Simulation summary

## Sn replacing In, plus added F, near the interface of an amorphous HfO2 layer on amorphous In2O3, 0.3 Å into the amorphous In2O3 from interface 1
r2SCAN results
remark: one site in one model; includes a wider rearrangement of the stack; not checked against measurements
F binding energy relative to interstitial F 5.8 Å into a-In2O3, positive if bound, EF at the VBM of a-In2O3: 0.66 eV